Compound; Symmetry; System; Method; Result
Hf2Zr2S3Se5; P3m1; +3% biaxial strain in the (0001) plane, other dimensions held; r²SCAN+D3(BJ); "mean NN distance 2.641 Å; shortest Hf–neighbor distance in the first coordination shell 2.576 Å; longest Hf bond length in the first coordination shell 2.701 Å"
RbRhSe2; R3m; on the lattice of RbRhS2; r2SCAN; "mean NN distance 2.634 Å; Se-site bond length averaged over the 3 nearest neighbours 2.466 Å"
In2GaTeSe2; P3m1; +1.6% uniaxial strain along [11-20], other dimensions held; r²SCAN+D3(BJ); "mean NN distance 2.636 Å; shortest In–neighbor distance in the first coordination shell 2.602 Å; longest In bond length in the first coordination shell 2.792 Å"
V3 W5; P4/mmm; on the lattice of Ta3W5; r2SCAN; "mean NN distance 2.776 Å; V-site bond length averaged over the 8 nearest neighbours 2.782 Å"
In1 N1 Zr2; R-3m; on the lattice of Ti2InN; r2SCAN; "mean NN distance 2.343 Å; Zr-site bond length averaged over the 3 nearest neighbours 2.163 Å"
Cd1 In1 Li2; F-43m; on the lattice of Li2IrIn; r2SCAN; "mean NN distance 2.712 Å; Cd-site bond length averaged over the 8 nearest neighbours 2.712 Å"
Ca2 Pt1 Se1; R-3m; on the lattice of Ba2PtSe; r2SCAN; "mean NN distance 3.259 Å; Ca-site bond length averaged over the 6 nearest neighbours 3.262 Å"
ordered Cd0.5Zn0.5Te; R3m; +4.5% shear strain between [1-100] and [0001]; r2SCAN; "mean NN distance 2.695 Å; shortest Te–neighbor distance in the first coordination shell 2.644 Å; longest Te bond length in the first coordination shell 2.828 Å"
Al1 In1 Se3; R32; on the lattice of InAlS3; r2SCAN; "mean NN distance 2.459 Å; Se-site bond length averaged over the 4 nearest neighbours 2.533 Å"
ordered Cd0.875Zn0.125S; P3m1; on the lattice of Cd7ZnSe8; r2SCAN; "mean NN distance 2.608 Å; S-site bond length averaged over the 4 nearest neighbours 2.633 Å"
InGa3NP2As; Pmm2; +3% biaxial strain in the (001) plane, other dimensions held; r2SCAN; "mean NN distance 2.231 Å; shortest Ga–neighbor distance in the first coordination shell 1.999 Å; longest Ga bond length in the first coordination shell 2.456 Å"
ordered Mg0.25Zn0.75O; Cmmm; -2.4% uniaxial strain along [100], other dimensions held; r2SCAN; "mean NN distance 2.099 Å; shortest O–neighbor distance in the first coordination shell 2.088 Å; longest O bond length in the first coordination shell 2.156 Å"